Calculations on the O_P defect in monoclinic As2In4NP (#6) (1 in 4) with LDA (remark: doubtful: it includes the strain energy of another functional's geometry) yield a substitution energy of -2.1 eV.

With HSE06, we obtain for the (1 0 0) surface of tetragonal MoPt4 (#87) (15.5 Å film) (remark: doubtful: it includes the strain energy of another functional's geometry) a surface energy per unit area of 2.6 J/m2.

Calculations on the Te_Sb defect in tetragonal AsIn5Sb4 (#82) (1 in 12) with HSE06 yield a theoretical gap between the highest occupied and lowest unoccupied levels of 0.000 eV.

Calculations on triclinic CaClI5RbV (#1) with r²SCAN yield an average distance from I to the nearest atom of 2.805 Å.

Calculations on In substituting for Ge (9-fold site) in NiCo2Ge2 (Pmma) (1 in 12) with r²SCAN yield a DOS within ~0.4 eV of E_F of 0.668 states/eV per atom.

With PET-MAD-S 1.6 (machine-learned potential), we obtain for trigonal Nb3S8Ti (#164) (remark: doubtful: it includes the strain energy of another functional's geometry) a ΔH_mix relative to TiS2 (P-3m1) and NbS2 (P-3m1) of 3.116 meV per atom.

With HSE06, we obtain for the As_P defect in tetragonal PTa (#109) (1 in 18) (remark: doubtful: it includes the strain energy of another functional's geometry) a substitution energy of 0.9 eV.

Calculations on the Ar_i^{×} defect in tetragonal In7MgSr2 (#115) (30-atom cell) with r2SCAN+SOC yield a DOS within ~0.4 eV of E_F of 0.253 states/eV per atom.